Calculated properties

At the RPBE on rescaled rev-vdW-DF2 geometries level, W(100) with subsurface interstitial O (O in its lowest-energy position at depths up to 2.15 Å, 1.2 atoms nm⁻²) (remark: the same calculation in rev-vdW-DF2 missed its lab check on pure metals) shows a ΔE_abs of O vs. gas-phase H2O − H2 (negative = exothermic) of 2.91 eV and an energy relative to the adsorbed state O* of 4.43 eV.